Calculations on ordered CoCuAl0.5Ga0.5As [Pm, monoclinic] with PBE yield a V/N of 14 Å³ per atom.
With PBEsol, we obtain for Na2ClBr [R-3m] a V/N of 24 Å³ per atom.